Calculated properties

When a C atom (bonded to 3 H and N; C-N 1.45 Å) of intact adsorbed HfCp(NMe2)3 on Mo(110) surface with a 1/2 ML (2×1) oxygen overlayer in threefold sites (surface coverage 0.89 nm⁻²) is calculated with PBEsol ΔSCF on r²SCAN+rVV10 geometries (remark: its lab check passed, but had no case like this; at best metastable, as a reacted form is lower; the hole is probably overscreened in this small cell), the core-level C 1s binding energy (from the Fermi level, calibrated to one measured line) is 285.10 eV. When a C atom (bonded to 2 O and C) of intact adsorbed EtCOOH on Ru(0001), with a quarter layer of O in hcp hollows (2×2) (coverage 0.99 per nm²) is calculated with PBEsol ΔSCF on r²SCAN+rVV10 geometries (remark: its lab check passed, but had no case like this), the core-level C 1s binding energy (from the Fermi level, calibrated to one measured line) is 287.48 eV. We ran HSE06 ΔSCF on r²SCAN+rVV10 geometries on a C atom (in a molecule with no bond to the surface; bonded to 3 H and C) of intact adsorbed EtOH on OH-terminated amorphous SiO2 (4.1 OH nm⁻²) (surface coverage 0.69 nm⁻²) (remark: its lab check passed, but had no case like this; one small patch, and a learned potential made the glass; the surface is metastable, as it has a lower form) and found that its core-level C 1s binding energy (from the vacuum level of the adsorbate-free surface, calibrated to one measured line) is 290.28 eV. We ran PBEsol ΔSCF on r²SCAN+rVV10 geometries on a C atom (bonded to 3 C) of intact adsorbed Pt(MeCp)Me3 on bare NiSi (010) substrate (Pnma axes, b < a, c) (surface coverage 0.89 nm⁻²) (remark: its lab check passed, but had no case like this; the thin slab distorts; the surface is metastable, as it has a lower form; partly dissociated, with a bond stretched by over 18%; at best metastable, as a reacted form is lower) and found that its core-level C 1s binding energy (from the Fermi level, calibrated to one measured line) is 284.50 eV. We ran PBEsol ΔSCF on r²SCAN+rVV10 geometries on a C atom (bonded to 3 H and Al; one of 3 alike) of gaseous trimethylaluminium (AlMe3) (isolated molecule) (remark: its lab check passed, but lacked some of these elements) and found that its core-level C 1s binding energy (from the vacuum level, calibrated to one measured line) is 289.54 eV and its core-level C 1s binding-energy shift (relative to C bonded to 4 H in gaseous CH4) is -1.30 eV. We ran HSE06 ΔSCF on r²SCAN+rVV10 geometries on a C atom (in C3H7Cl2Si; bonded to 2 H and 2 C) of the adsorbed product of the step Si-H* + Si(nPr)Cl3 → Si-Si(nPr)Cl2* + HCl on H-covered Si(100)-p(2×1) with all dimers doubly occupied (one H per dimer Si) (surface coverage 0.85 nm⁻²) (remark: its lab check passed, but had no case like this; the product may have lower forms) and found that its core-level C 1s binding energy (from the vacuum level of the adsorbate-free surface, calibrated to one measured line) is 289.51 eV. We ran r²SCAN ΔSCF on r²SCAN+rVV10 geometries on a C atom (in C5H6OZr; bonded to H, 2 C and Zr; one of 5 alike) of the adsorbed product of the step (O)2Zr(C5H5)(NMe2)* + H2O → (O)2Zr(C5H5)(OH)* + HNMe2 (earlier: ZrCp(NMe2)3 binds at O-H and loses NMe2 as HNMe2, then the grafted group loses NMe2 as HNMe2 to another O-H) on surface-hydroxylated m-ZrO2(-111) (4.5 OH_br/nm²) (surface coverage 0.75 nm⁻²) (remark: its lab check passed, but had no case like this; the product may have lower forms) and found that its core-level C 1s binding energy (from the vacuum level of the adsorbate-free surface, calibrated to one measured line) is 289.25 eV. When a C atom (in C2H6N; bonded to 3 H and N, and to La of the surface; C-N 1.47 Å, C-surface La 3.06 Å) of the adsorbed product of the step Hf(NMe2)4 → Hf(NMe2)3* + NMe2* on bare hexagonal La2O3(0001) (coverage 0.83 per nm²) is calculated with PBEsol ΔSCF on r²SCAN+rVV10 geometries (remark: its lab check passed, but had no case like this; the product may have lower forms; a little less sure, as it converged slowly), the core-level C 1s binding energy (from the vacuum level of the adsorbate-free surface, calibrated to one measured line) is 289.75 eV. We ran r²SCAN ΔSCF on r²SCAN+rVV10 geometries on a C atom (in C6H16HfN2; bonded to 3 H and C; C-C 1.52 Å) of the adsorbed product of the step O-H* + O-Hf(NEtMe)3* → (O)2Hf(NEtMe)2* + HNEtMe (earlier: Hf(NEtMe)4 binds at O-H and loses NEtMe as HNEtMe) on hydroxyl-covered monoclinic HfO2(-111) with OH densities of 2.3 nm⁻² (terminal) and 2.3 nm⁻² (bridging) (surface coverage 0.76 nm⁻²) (remark: its lab check passed, but had no case like this; the product may have lower forms) and found that its core-level C 1s binding energy (from the vacuum level of the adsorbate-free surface, calibrated to one measured line) is 289.97 eV. When a C atom (bonded to H, N and 2 C; C-N 1.46 Å, C-C 1.52 to 1.53 Å) of gaseous N,N'-diisopropylformamidine (HiPr-fmd) (isolated gas-phase molecule) is calculated with PBEsol ΔSCF on r²SCAN+rVV10 geometries, the core-level C 1s binding energy (from the vacuum level, calibrated to one measured line) is 291.58 eV and the core-level C 1s binding-energy shift (relative to C bonded to 4 H in gaseous CH4) is 0.74 eV. When a C atom (in CH3Al; bonded to 3 H and Al) of reacted AlMe3 (split into CH3Al (on W) and 2 × CH3 (on W)) on pristine W(110) (surface coverage 0.88 nm⁻²) is calculated with r²SCAN ΔSCF on r²SCAN+rVV10 geometries (remark: its lab check passed, but had no case like this; other products may be lower), the core-level C 1s binding energy (from the Fermi level, calibrated to one measured line) is 283.42 eV. We ran r²SCAN ΔSCF on r²SCAN+rVV10 geometries on a C atom (in C5H5; bonded to H and 2 C, and to Co of the surface; one of 5 alike) of reacted MgCp2 (split into C5H5Mg (on Co) and C5H5 (on Co)) on pristine Co(0001) (surface coverage 1.19 nm⁻²) (remark: its lab check passed, but had no case like this; other products may be lower) and found that its core-level C 1s binding energy (from the Fermi level, calibrated to one measured line) is 283.95 eV. We ran PBEsol ΔSCF on r²SCAN+rVV10 geometries on a C atom (bonded to 3 H and C; one of 2 alike) of intact adsorbed AlMe2(OiPr) on amorphous InGaZnO4 with 6.9 OH per nm² (coverage 0.86 per nm²) (remark: its lab check passed, but had no case like this; one small patch, and a learned potential made the glass; the surface is metastable, as it has a lower form; a bond of the surface opens) and found that its core-level C 1s binding energy (from the vacuum level of the adsorbate-free surface, calibrated to one measured line) is 289.38 eV. When a C atom (bonded to 2 H, C and S) of intact adsorbed BuSH on pristine Ir(111) (surface coverage 0.98 nm⁻²) is calculated with RPBE ΔSCF on r²SCAN+rVV10 geometries (remark: its lab check passed, but had no case like this), the core-level C 1s binding energy (from the Fermi level, calibrated to one measured line) is 284.80 eV. When a C atom (bonded to 3 H and Si; one of 3 alike) of intact adsorbed SiHMe3 on bare α-Al2O3(0001) (coverage 0.73 per nm²) is calculated with HSE06 ΔSCF on r²SCAN+rVV10 geometries (remark: its lab check passed, but had no case like this; at best metastable, as a reacted form is lower), the core-level C 1s binding energy (from the vacuum level of the adsorbate-free surface, calibrated to one measured line) is 289.63 eV. When a C atom (bonded to 3 H and C; one of 3 alike) of gaseous triethoxyborane (B(OEt)3) (isolated molecule) is calculated with HSE06 ΔSCF on r²SCAN+rVV10 geometries, the core-level C 1s binding energy (from the vacuum level, calibrated to one measured line) is 290.52 eV and the core-level C 1s binding-energy shift (relative to C bonded to 4 H in gaseous CH4) is -0.32 eV. When a C atom (bonded to 2 H, and to 2 Ru and Al of the surface) of intact adsorbed CH2 on clean (110)-oriented RuAl surface (surface coverage 1.00 nm⁻²) is calculated with PBEsol ΔSCF on r²SCAN+rVV10 geometries (remark: its lab check passed, but had no case like this), the core-level C 1s binding energy (from the Fermi level, calibrated to one measured line) is 283.30 eV. We ran PBEsol ΔSCF on r²SCAN+rVV10 geometries on a C atom (bonded to H and 2 C) of intact adsorbed hexafluoroacetylacetone (enol) on β-Si3N4(0001) surface with 6.0 NH2 and 6.0 NH groups per nm² (surface coverage 0.67 nm⁻²) (remark: its lab check passed, but had no case like this; at best metastable, as a reacted form is lower) and found that its core-level C 1s binding energy (from the vacuum level of the adsorbate-free surface, calibrated to one measured line) is 287.80 eV. We ran RPBE ΔSCF on r²SCAN+rVV10 geometries on a C atom (bonded to 3 H and Si; one of 3 alike) of intact adsorbed SiMe3F on clean (110)-oriented NiAl surface (surface coverage 1.08 nm⁻²) (remark: its lab check passed, but had no case like this; the hole is probably overscreened in this small cell) and found that its core-level C 1s binding energy (from the Fermi level, calibrated to one measured line) is 284.97 eV.